Simulation summary

| Crystal | Space group | Case | Theory | Remark | Result |
|---|---|---|---|---|---|
| formation of the LaBr⁺/Br⁻ ion pair in electron collisions with free LaBr2 molecules | - | - | r2SCAN-D4//ωB97X-D3(BJ) | not checked against measurements | thermochemical threshold energy at 0 K 6.98 eV |
| bare α-Al2O3(0001) | - | C atom (in C5HF6O2; bonded to 3 F and C; one of 2 alike) of reacted hexafluoroacetylacetone (enol) (split into C5HF6O2 (on Al) and H (on O)), coverage 0.73 per nm² | PBEsol ΔSCF on r2SCAN+rVV10 geometries | not checked against measurements; other products may be lower; less sure, as electrons probably drifted into a level that the hole pulls down | core-level C 1s binding-energy shift (relative to C bonded to 3 F and C in gaseous Hhfac, 1.32, 1.34, 1.35 and 1.54 Å from its heavy neighbours) -0.75 eV |
| neutral Se atom interacting with a neutral Mo atom in vacuum | - | ΔE = E_pair − ΣE_atom, lowest electronic state identified | scalar-relativistic ωB97M-V | not checked against measurements | interaction energy (2.2 Å apart) -2.871 eV |
| intermediate in the aqueous cleavage of the Si-Si bond of Si(SiH3)3-SiH3 (a cluster model of silicon) by water | - | 3 further explicit waters, in pure water, direct path with no adduct; at this point: with the bond broken and a new group on the center | B3LYP-D4/C-PCM | - | Si-Si distance (bond to the leaving group) 3.993 Å; Si-O distance (new bond) 1.687 Å; angle between the new bond and the bond to the leaving group 50 degrees |
| adsorbed I atom on HfN(100) with mixed Hf–N termination | - | - | optB88-vdW//rev-vdW-DF2 | the same calculation in rev-vdW-DF2 missed its lab check on binding energies; the program warned about an electronic state | harmonic free energy of adsorption at 10 Pa (200 °C) -2.83 eV; harmonic free energy of adsorption at 10 Pa (300 °C) -2.63 eV; harmonic free energy of adsorption at 10 Pa (400 °C) -2.42 eV |
| melt-quenched amorphous InGaZnO4 (quench rate 3 K/ps) | - | O atom (bonded to 2 In, 1 Ga and 1 Zn at 1.99 to 2.34 Å), pristine structure from quench run 4 | r2SCAN with semicore states | such values missed their lab check; a learned potential made the glass | quadrupole coupling C_Q of ¹⁷O 4.99 MHz |
| adsorbate-free (111) surface of CoSi2 with Si/Co/Si as its top three atomic layers | - | surface Co atom (bonded to 7 Si, and to Hf of the adsorbate; 0.6 Å below the adsorbate-free surface's top heavy atom; one of 3 alike) beside intact adsorbed Hf(NEtMe)4, surface coverage 0.91 nm⁻² | RPBE ΔSCF on r2SCAN+rVV10 geometries | its lab check passed, but had no case like this | core-level Co 2p3/2 binding-energy shift (relative to the substrate's own line) -0.17 eV |
| a-SiO2 slab with 4.1 surface OH per nm² | - | MoOF4 adsorbed on a full inhibitor layer of acetic acid (bound by AcOH + OH* → C2H3O2* + H2O; 3.4 per nm²), 1.45 nm² of surface per supercell | transition-state theory on rev-vdW-DF2//r2SCAN+rVV10 | not checked against measurements; one patch of a glass that a learned potential made; the slab has a lower form; with estimated vibrations | Arrhenius activation energy of molecular desorption (400 °C) 0.86 eV; log10 of the rate constant of molecular desorption in s⁻¹ (250 °C) 9.6; log10 of the rate constant of molecular desorption in s⁻¹ (400 °C) 11.5; log10 of the rate constant of molecular desorption in s⁻¹ (550 °C) 12.6 |
| reaction of the HF2⁻ anion with Si(GeH3)F2–GeH3 (model compound for SiGe) that cleaves the Si–Ge linkage in water | - | 3 additional explicit H₂O, etchant at 1 mol L⁻¹, associative reaction path | LC-ωPBE-D3(BJ)/SMD//B3LYP-D4 | this method missed its lab check; the change with temperature is unreliable; B3LYP-D4 and ωB97M-V disagree, so the saddle may be misplaced; ωB97M-V's barriers for Ge and SiGe are far above those from measured etch rates | log10 of the Eyring rate per bond in s⁻¹ (80 °C, 1 mol/L of etchant) 1.7 |
| chain-C6(ad) → CCCC(ad) + C2(ad) on the Si termination of NiSi2(111) | - | chain-C6: a chain of bare carbon atoms | rev-vdW-DF2 | not checked against measurements; the surface itself rearranges | reaction energy (each species adsorbed separately) 1.18 eV |
| oxygen vacancy (V_O) close to the interface between amorphous Al2O3 and amorphous In3GaZn2O8 | - | z = 4.2 Å into a-In3GaZn2O8 (z = 0 at interface 2), bonding neighbors: 3 In | HSE | one site in one model; a metastable level; the glass itself may hold the carrier; this method missed its lab check; includes rebonding | vertical level above valence band of amorphous In3GaZn2O8 (charge +1 to 0) 2.75 eV; relaxation energy after the vertical transition (charge +1 to 0) 0.78 eV; vertical level above valence band of amorphous In3GaZn2O8 (charge 0 to +1) 0.84 eV; relaxation energy after the vertical transition (charge 0 to +1) 1.13 eV; mass-weighted displacement ΔQ between the charge states (+1/0) 13.1 amu^½ Å |
| pristine Mo(110) | - | Cl atom (in Cl4W; bonded to W, and to 2 Mo of the surface) of the adsorbed product of the step WCl5 → WCl4* + Cl*, surface coverage 0.89 nm⁻² | PBEsol ΔSCF on r2SCAN+rVV10 geometries | not checked against measurements; the product may have lower forms | core-level Cl 2p3/2 binding-energy shift (relative to Cl bonded to H in gaseous HCl, after adding the adsorbate-free surface's work function) -3.37 eV |
| amorphous indium-zinc oxide (1:3 In:Zn) | - | O atom (bonded to 1 In and 3 Zn; 2.93 Å from the defect) at an O vacancy holding one H (charge +1; as H on metal; the missing O was bonded to 3 In and 1 Zn; nearest metals Zn at 2.0 Å, In at 2.1 Å, In at 2.2 Å, In at 2.7 Å and Zn at 2.8 Å) | LAK on r2SCAN geometries | such values missed their lab check; a learned potential made the glass | quadrupole coupling C_Q of ¹⁷O 2.88 MHz |
| F/Al3Ti(110) adlayer system with atomic F on the Al termination | - | slab area 1.4 × 10⁻¹⁴ cm² per cell | rev-vdW-DF2 | not checked against measurements; the surface itself rearranges; lies above a mixture of thinner and denser layers in rev-vdW-DF2 | mean formation energy per adsorbate (6.4 per nm², against F2(g)) -4.36 eV; mean formation energy per adsorbate (8.6 per nm², against F2(g)) -4.37 eV; mean formation energy per adsorbate (10.7 per nm², against F2(g)) -4.40 eV |
| gas-phase reaction NbO(OtBu)3 → NbO(OH)(OtBu)2 + Me2C=CH2 | - | - | transition-state theory on ωB97M-V//PBE0-D3(BJ) | not checked against measurements | log10 of the high-pressure rate constant in s⁻¹ (200 °C) -9.8; log10 of the high-pressure rate constant in s⁻¹ (300 °C) -5.5; log10 of the high-pressure rate constant in s⁻¹ (400 °C) -2.4 |
| monoclinic HfO2 | P21/c | Mg on Hf's site, charge -1, spin 1/2, about C1 symmetry, nucleus: Mg with 6 O at 2.02 to 2.25 Å, part of the defect, 2.17 Å from the atom with the most spin | HSE | this charge is never the stable one | quadrupole coupling eQVzz/h of ²⁵Mg 4.78 MHz; field-gradient asymmetry η 0.14; net spin on the atom (in its Voronoi cell) -0.004 electrons; net s spin on the atom (in its PAW sphere) -0.001 electrons; net p spin on the atom (in its PAW sphere) -0.001 electrons |